Q: What does DFT-r2SCAN give for a freestanding [110]-oriented nanowire, 0.56 nm in diameter, of Al2Pt in Fm-3m (6 atoms per repeat, as Al4Pt2) (remark: partly reconstructed from the ideal cut)?
A: The g(E_F), electronic density of states per atom at the Fermi level is 0.691 states/(eV atom).

Q: What does DFT-r2SCAN give for diffusion of the pair of substitutional As and a vacancy on Si sites in bulk fluorite NiSi2 (remark: not checked against measurements)?
A: The E_mig is 1.48 eV.

Task: estimate the DFT-r2SCAN result for cleavage fracture on a (10-10) plane decorated with P_N substitutional defects in NTa in P-6m2 (WC-type structure, 2.95 P per nm² or 1 per 4 primitive cells of the plane, neutral cell, cut between atomic planes 1.70 Å apart, with N outermost on one side and Ta on the other, with P in the crystal before cleaving) (remark: r2SCAN probably overstates the clean faces' magnetism).
Answer: Bader charge on P -1.28 e, nearest P–Ta separation 2.33 Å and length increase ΔL perpendicular to the sheet 0.16 Å

Task: estimate the DFT-HSE06 result for F on O's site in HfZrO4 in Cmmm (on the 4g site with 1 Hf + 2 Zr neighbours at a mean 2.10 Å) (remark: a lower state may be missing; a charge may not be stable; the carriers may be the host's own; the host's gap may be too narrow; this method missed its lab check).
Answer: E_CBM - E(0/-) 0.10 eV

Task: estimate the rev-vdW-DF2 result for the band of the up-and-down vibration of H bonded to three Ru (mixed with the in-plane vibration of H bonded to three Ru; one mode per cell) at the reacting site after the step BH3 → BH2* + H* on pristine Ru(0001) slab (1.0 nm² cell) (remark: such values missed their lab check in r2SCAN+rVV10; the product may have lower forms).
Answer: ν̃_harm 1222 1/cm

Q: What does harmonic transition-state theory on rev-vdW-DF2 give for RhCl(CO)2* dissociation to Rh(CO)2* + Cl* on C2H5/Rh(111) with 5.0 C2H5 species/nm² (1.01 nm² cell) (remark: this method missed its lab check on clean surfaces' barriers; the layer rearranges into a higher form than its reference, and a lower one may exist; may be too fast, as any rise to the separated fragments isn't counted)?
A: The log10(k_f/s⁻¹) at 200 °C is 11.7, the log10(k_f/s⁻¹) at 300 °C is 11.9 and the log10(k_f/s⁻¹) at 400 °C is 12.1.

Task: estimate the DFT-r2SCAN result for a freestanding [111]-oriented nanowire, 0.63 nm in diameter, of NTi in Fm-3m (24 atoms per repeat, as Ti12N12) (remark: magnetic here, unlike the bulk, perhaps spuriously; another spin state competes).
Answer: g(E_F), electronic density of states per atom at the Fermi level 0.249 states/(eV atom)

Task: estimate the LAK on r2SCAN geometries result for an O atom (bonded to 1 In and 2 Ga; 3.25 Å from the defect) at an O vacancy (charge 0; the missing O was bonded to 1 In and 2 Ga; nearest metals Ga at 1.5 Å, In at 1.9 Å, Ga at 2.2 Å, Ga at 3.4 Å and Ga at 3.5 Å) in amorphous In-Ga-Zn-O (In:Ga:Zn = 3:2:1) (remark: such values missed their lab check; a learned potential made the glass).
Answer: ¹⁷O C_Q 4.75 MHz

Task: estimate the DD-r2SCAN result for interstitial H next to interstitial O in monoclinic HfO2 in P21/c (net spin 1 μB at charge -2 and 0 μB at charge -3, in a metastable form at charge -3) (remark: one charge is never the lowest (negative U); the pair isn't bound at some charges; one vibration describes it poorly; from an extrapolated curve; such values missed their lab check).
Answer: Huang–Rhys factor in charge state -3, starting from the geometry of charge state -2 100

Q: What does DFT-PBEsol give for ZrO2 in P21/c (baddeleyite structure, axes a < b < c, β = 99°, in shear on (011) along [100], other stresses relaxed)?
A: The shear component of the Cauchy stress at an imposed shear strain of 15.8% is 12.4 GPa.

Q: What does HSE06 on r2SCAN geometries give for Si_i migration in N3Nb4 in I4/mmm (remark: not checked against measurements; a hybrid on so coarse a k-mesh is unreliable in a metal)?
A: The migration barrier within the (001) plane is 3.40 eV.

Task: estimate the G0W0@ωB97X-D3(BJ)//ωB97X-D3(BJ) result for gaseous SbO(OH) (name: hydroxooxoantimony) (remark: not checked against measurements).
Answer: negative of the energy of occupied level 8 relative to vacuum, counted from the highest, degenerate levels grouped 27.8 eV and negative of the energy of occupied level 9 relative to vacuum, counted from the highest, degenerate levels grouped 31.0 eV